DFT results

Li4CuNCl2 (Immm)
functional: GGA-PBEsol
lowest zone-center optical phonon frequency (negative if imaginary): 105.4 cm^-1

SrZnSb2 (I4/mmm, #139)
functional: GGA-PBEsol
lowest zone-center optical phonon frequency (negative if imaginary): 21.05 cm^-1

RhInBi (F-43m, #216)
functional: MACE-MPA-0 (machine-learned potential)
lowest zone-center optical phonon frequency (negative if imaginary): 97.49 cm^-1

Ti2PdCu2Zn2 (R-3m)
functional: r²SCAN
lowest zone-center optical phonon frequency (negative if imaginary): 96.31 cm^-1

HfZrBi (I4mm, #107)
functional: GGA-PBEsol
lowest zone-center optical phonon frequency (negative if imaginary): 119.5 cm^-1

CrCdO6I (P312, #149)
functional: GGA-PBEsol
remark: not the ground state
lowest zone-center optical phonon frequency (negative if imaginary): 118.9 cm^-1

CaRuBN (P4/nmm, #129)
functional: GGA-PBEsol
lowest zone-center optical phonon frequency (negative if imaginary): 122.2 cm^-1

K2HOCl (P21/m, #11)
functional: SevenNet-0 (machine-learned potential)
lowest zone-center optical phonon frequency (negative if imaginary): 56.13 cm^-1

Cd3Zn2Se2Te3 (R3m, #160)
functional: GGA-PBEsol
lowest zone-center optical phonon frequency (negative if imaginary): 23.67 cm^-1

Sc3Te2Se2 (C2/m, #12)
functional: GGA-PBEsol
lowest zone-center optical phonon frequency (negative if imaginary): 71.35 cm^-1

Y2Ge5 (Pmmn, #59)
functional: PET-OMat-S (machine-learned potential)
lowest zone-center optical phonon frequency (negative if imaginary): 29.10 cm^-1

TiNiAg (I4mm)
functional: GGA-PBEsol
lowest zone-center optical phonon frequency (negative if imaginary): 164.4 cm^-1